DD-r²SCAN predicts that a substitutional tellurium impurity at the oxygen site (Te_O) in ZnO (N↑ − N↓ equivalent to 1 μB at q = +1 and 0 μB at q = 0) (remark: such barriers missed their lab check, and real ones can be far lower) has an electron capture barrier E_b (classical, CCD, initial charge state q = +1) of 0.78 eV, a Marcus barrier for electron capture in charge state +1 of 0.77 eV and a ΔE_b for h⁺ capture (Marcus), initial charge state 0 of 0.15 eV.
DD-r²SCAN predicts that a missing indium atom complexed with a substitutional zinc impurity at the indium site (V_In–Zn_In) in c-In₂O₃ (6-fold O-coordinated In site (mean distance 2.18 Å) and 6-fold O-coordinated In site (mean distance 2.19 Å), total magnetic moment 0 μB for q = -2 and 1 μB for q = -3, metastable configuration for q = -2) (remark: one charge is never the lowest (negative U); a lower electronic state was found; the pair isn't bound at some charges; one vibration describes it poorly; the host also self-traps holes; such barriers missed their lab check, and real ones can be far lower) has a classical h⁺ capture barrier (CCD curve crossing, q_initial = -3) of 0.02 eV.
DD-r²SCAN predicts that O on N's site in Si2N2O [Cmc21] (net spin 0 μB at charge +1 and 1 μB at charge 0) (remark: one charge is never the lowest (negative U); one vibration describes it poorly; such barriers missed their lab check, and real ones can be far lower) has a classical h⁺ capture barrier (CCD curve crossing, q_initial = 0) of 1.76 eV.
HSE06 predicts that a missing aluminum atom complexed with a substitutional sulfur impurity at the nitrogen site (V_Al–S_N) in AlN (N↑ − N↓ equivalent to 3 μB at q = +1 and 2 μB at q = 0) (remark: the spin is unsure; the carrier changes its orbital on the way; such barriers missed their lab check, and real ones can be far lower) has a classical h⁺ capture barrier (CCD curve crossing, q_initial = 0) of 0.23 eV and a ΔE_b for h⁺ capture (Marcus), initial charge state 0 of 0.23 eV.
r²SCAN predicts that an interstitial iron atom complexed with substitutional aluminum (Feᵢ–Al_Si) in Si (N↑ − N↓ equivalent to 4 μB at q = +1 and 3 μB at q = 0) (remark: one charge would lose its carrier to a band; the carrier changes its orbital on the way; from an extrapolated curve; such barriers missed their lab check, and real ones can be far lower) has an electron capture barrier E_b (classical, CCD, initial charge state q = +1) of 2.20 eV.
r²SCAN gives a missing oxygen atom complexed with a substitutional carbon impurity at the oxygen site (V_O–C_O) in alpha-Al₂O₃ (net magnetization 1 μB (q = +1), 0 μB (q = 0), metastable geometry for q = +1) (remark: such barriers missed their lab check, and real ones can be far lower) an electron capture barrier E_b (classical, CCD, initial charge state q = +1) of 1.63 eV, a Marcus barrier for electron capture in charge state +1 of 1.41 eV, a classical h⁺ capture barrier (CCD curve crossing, q_initial = 0) of 0.86 eV and a ΔE_b for h⁺ capture (Marcus), initial charge state 0 of 0.85 eV.
HISS predicts that a substitutional yttrium impurity at the titanium site (Y_Ti) in anatase (TiO₂) (N↑ − N↓ equivalent to 1 μB at q = 0 and 0 μB at q = -1) (remark: the same atoms are lower as another defect; the host also self-traps holes; such barriers missed their lab check, and real ones can be far lower) has a classical h⁺ capture barrier (CCD curve crossing, q_initial = -1) of 0.00 eV and a ΔE_b for h⁺ capture (Marcus), initial charge state -1 of 0.00 eV.
HISS gives a substitutional carbon impurity at the oxygen site (C_O) in A-type La₂O₃ (net magnetization 0 μB (q = +6), 1 μB (q = +5), metastable geometry for q = +5) (remark: it has rearranged away from the named sites; one charge is never the lowest (negative U); an unsure charge correction; one vibration describes it poorly; from an extrapolated curve; such barriers missed their lab check, and real ones can be far lower) an electron capture barrier E_b (classical, CCD, initial charge state q = +6) of 0.41 eV.
r²SCAN gives a substitutional osmium impurity at the magnesium site (Os_Mg) in MgO (N↑ − N↓ equivalent to 1 μB at q = +1 and 0 μB at q = 0) (remark: the carrier changes its orbital on the way; such barriers missed their lab check, and real ones can be far lower) an electron capture barrier E_b (classical, CCD, initial charge state q = +1) of 0.64 eV, a Marcus barrier for electron capture in charge state +1 of 0.65 eV and a ΔE_b for h⁺ capture (Marcus), initial charge state 0 of 0.61 eV.
HISS gives Mo on Ti's site in tetragonal SrTiO3 [I4/mcm] (net spin 1 μB at charge +1 and 2 μB at charge 0) (remark: depends on the cell's size; may include a distortion of the host itself; such barriers missed their lab check, and real ones can be far lower) an electron capture barrier E_b (classical, CCD, initial charge state q = +1) of 0.00 eV, a Marcus barrier for electron capture in charge state +1 of 0.00 eV and a ΔE_b for h⁺ capture (Marcus), initial charge state 0 of 0.95 eV.
HISS gives a missing gallium atom complexed with a substitutional magnesium impurity at the gallium site (V_Ga–Mg_Ga) in beta-Ga₂O₃ [C2/m] (4-fold O-coordinated Ga site (mean distance 1.84 Å) and 6-fold O-coordinated Ga site (mean distance 2.00 Å), total magnetic moment 2 μB for q = -2 and 1 μB for q = -3, metastable configuration for q = -2) (remark: the pair isn't bound at some charges; an unsure charge correction; the host also self-traps holes; its two charges lie on unlike sites; from an extrapolated curve; such barriers missed their lab check, and real ones can be far lower) a classical h⁺ capture barrier (CCD curve crossing, q_initial = -3) of 0.23 eV.
r²SCAN predicts that a missing oxygen atom (V_O) in C-type Sc₂O₃ (N↑ − N↓ equivalent to 0 μB at q = 0 and 1 μB at q = -1) (remark: one charge would lose its carrier to a band; such barriers missed their lab check, and real ones can be far lower) has an electron capture barrier E_b (classical, CCD, initial charge state q = 0) of 0.21 eV.
HISS predicts that an interstitial fluorine atom complexed with a substitutional phosphorus impurity at the nitrogen site (Fᵢ–P_N) in GaN (net magnetization 0 μB (q = +3), 1 μB (q = +2), metastable geometry for q = +3) (remark: it has rearranged away from the named sites; one charge is never the lowest (negative U); such barriers missed their lab check, and real ones can be far lower) has a classical h⁺ capture barrier (CCD curve crossing, q_initial = +2) of 0.02 eV and a ΔE_b for h⁺ capture (Marcus), initial charge state +2 of 0.02 eV.
HSE06 gives an interstitial carbon atom (Cᵢ) in monoclinic ZrO₂ (net magnetization 1 μB (q = +3), 0 μB (q = +2), metastable geometry for q = +3) (remark: one charge is never the lowest (negative U); such barriers missed their lab check, and real ones can be far lower) an electron capture barrier E_b (classical, CCD, initial charge state q = +3) of 1.21 eV and a Marcus barrier for electron capture in charge state +3 of 1.52 eV.
r²SCAN gives a substitutional hafnium impurity at the gallium site (Hf_Ga) in GaP (N↑ − N↓ equivalent to 1 μB at q = 0 and 2 μB at q = -1) (remark: such barriers missed their lab check, and real ones can be far lower) an electron capture barrier E_b (classical, CCD, initial charge state q = 0) of 0.01 eV and a Marcus barrier for electron capture in charge state 0 of 0.01 eV.
r²SCAN predicts that a missing oxygen atom complexed with a substitutional carbon impurity at the oxygen site (V_O–C_O) in m-HfO₂ (4-fold Hf-coordinated O site (mean distance 2.20 Å) and 3-fold Hf-coordinated O site (mean distance 2.08 Å), total magnetic moment 0 μB for q = +2 and 1 μB for q = +1, metastable configuration for q = +1) (remark: it has rearranged away from the named sites; one charge is never the lowest (negative U); one vibration describes it poorly; the host also self-traps holes; such barriers missed their lab check, and real ones can be far lower) has a classical h⁺ capture barrier (CCD curve crossing, q_initial = +1) of 1.95 eV.